Calculated properties

r2SCAN meta-GGA run on Mn3Zn2Ga [P-3m1], (10-12) surface finished: γ_surf = 1.3 J/m^2
r2SCAN meta-GGA run on Ba2MgIrO6(10-10) [P6_3mc] finished: γ_surf = 0.8 J/m^2
r2SCAN meta-GGA run on Ca3As2(01-12) [R-3c] finished: γ_surf = 0.6 J/m^2
r2SCAN meta-GGA run on LiBe4P3(010) [Cm] finished: γ_surf = 0.7 J/m^2
r2SCAN meta-GGA run on Ti2Mn2GaC3(10-12) [P6_3/mmc] finished: γ_surf = 2.0 J/m^2
r²SCAN+rVV10 run on Cs3AuPb2Sn2(110) [Pmmn] finished: γ_surf = 0.3 J/m^2
r2SCAN meta-GGA run on MnScZrS4(011) [Imma] finished: γ_surf = 0.7 J/m^2
r2SCAN meta-GGA run on Cu2RhIrRe2S8(001) [P-1] finished: γ_surf = 0.4 J/m^2